Computed values

TiWAl10 (space group P312) was studied in DFT-PBEsol, where its compression modulus equals 114 GPa.

Within DFT-r2SCAN, Zr2Ti2Zn (space group Cmmm) (using the Zr2Ti2Ag cell parameters) is found to have a compression modulus of 91 GPa.

Within SevenNet-l3i5 (machine-learned potential), ordered SnS0.6Se0.2Te0.2 (space group R3m) is found to have a compression modulus of 36 GPa.

MgHg3STe3 (space group Amm2) was studied in DFT-r2SCAN, where its compression modulus equals 42 GPa.

Within PET-OMat-S (machine-learned potential), HfMn2Ni9 (space group I4/mmm) (I4/mmm-ordered, unlike-pair fraction 67%) is found to have a compression modulus of 171 GPa.

ordered In0.25Ga0.5Al0.25Sb (space group Aem2) was studied in SevenNet-l3i5+D3(BJ) (machine-learned potential), where its compression modulus equals 43 GPa.

Within DFT-r2SCAN, Ta2Ge (space group I4/mmm) (on the lattice of Ta2Sn) is found to have a compression modulus of 118 GPa.

Nb8Pt (space group Fmmm) was studied in DFT-r2SCAN, where its compression modulus equals 193 GPa.

Within EAM (force field), Ag2CuAl (space group P4/mmm) (using the Ni2CuAl cell parameters) (remark: doubtful: it relaxed to a cell whose proportions differ from the given one's by over 8%) is found to have a compression modulus of 232 GPa.

Within PET-OMat-S (machine-learned potential), FeCoNi2 (space group Imm2) is found to have a compression modulus of 153 GPa.

Within PET-OMAD-S (machine-learned potential), Cd2Pb4Se3S3 (space group P1) is found to have a compression modulus of 49 GPa.

MoRuSi (space group P-6m2) (on the lattice of MoRuGe) was studied in DFT-PBEsol, where its compression modulus equals 224 GPa.

TaCo2Al3 (space group P4/mmm) was studied in DFT-r2SCAN, where its compression modulus equals 185 GPa.

CuRuAl12 (space group R-3) was studied in MACE-MPA-0 (machine-learned potential), where its compression modulus equals 103 GPa.

HgIn4P4Te (space group R3m) was studied in PET-OMat-S (machine-learned potential), where its compression modulus equals 51 GPa.

Within MACE-MPA-0 (machine-learned potential), SrFeAlSe4 (space group P4/nbm) is found to have a compression modulus of 27 GPa.